Computed values

* ZnInTeI in No. 160: r2SCAN+rVV10 volumetric mass density 5.40 g/cm³, crystal binding energy relative to isolated atoms 2.47 eV/atom
* Sc2CuN in P4/nmm: DFT (r2SCAN) volumetric mass density 4.89 g/cm³, decomposition energy (negative if stable) 60 meV/atom, crystal binding energy relative to isolated atoms 5.35 eV/atom, D(E_F) 0.37 per eV per atom